Simulation summary

Sc$_3$Ag$_4$Al$_4$ in Immm, orthorhombic, (100) face; DFT (r2SCAN); E$_{surf}$ 1.0 J m-2
BaGd$_2$ZnO$_5$ in Pnma, orthorhombic, (100) face; DFT (r2SCAN); E$_{surf}$ 1.1 J m-2
V$_{64}$AgAl$_{31}$C$_{32}$ in P-6m2, hexagonal; DFT (r2SCAN); magnetic moment 0.0 μ_B/atom
La2Sn3O9 in P63/mmc; hybrid DFT (HSE06); calculated smallest valence-to-conduction band separation at the same k-point 3.43 eV; bandgap calculated with spin–orbit coupling (SOC) 3.42 eV; density 6.12 g/cm^3; formation energy with respect to competing phases 242 meV atom⁻¹
Nd$_2$Fe$_4$Rh$_{13}$ in R3m, rhombohedral; DFT (r2SCAN) (remark: 4f moments left out); magnetic moment 0.0 μ_B/atom
GaAl$_2$N$_3$ in Cm, monoclinic; a calculation of effective masses (r2SCAN on HSE06's structure, without spin-orbit coupling); abs(E$_c$↑ − E$_c$↓) 0.00 eV; energy separation to the next conduction band at the CBM 1.90 eV; smallest separation ΔE$_{min}$ to the next band for near-edge hole states 0.00 eV; hole effective mass in the lightest direction 1.49 m0; m$_h$* along the heaviest direction 3.04 m0; splitting between the spin-up and spin-down valence band maxima 0.00 eV
perovskite CdVO$_3$; r2SCAN+U; density 6.58 g/cm^3; formation energy with respect to competing phases 45 meV atom⁻¹
PuSi$_2$ in P6/mmm, hexagonal; DFT (r2SCAN); density 8.85 g/cm^3; formation energy with respect to competing phases -78 meV atom⁻¹; crystal binding energy relative to isolated atoms 4.80 eV/atom; N(E$_F$) 0.42 per eV per atom [expt.: density 9.18 g/cm³ (β, hexagonal, theoretical density)]
LaGaGe in P3m1, trigonal; DFT (r2SCAN); bulk modulus B 70 GPa
MgRuSb in F-43m, cubic; r2SCAN+rVV10; magnetic moment 0.0 μ_B/atom
Hf$_2$Ge in I4/mcm, tetragonal, (110) face, slab: large; DFT (r2SCAN); adsorption energy E$_{ads}$ of O at the r2SCAN level -3.29 eV
TiTaTc$_2$ in Fm-3m, cubic, (331) face; DFT (r2SCAN); E$_{surf}$ 3.2 J m-2